Q: What does r2SCAN give for Y substituting for Pd in pyrite-type PdN2 (space group Pa-3) (1 in 8) (remark: doubtful)?
A: The substitution energy E_sub is -3.6 eV.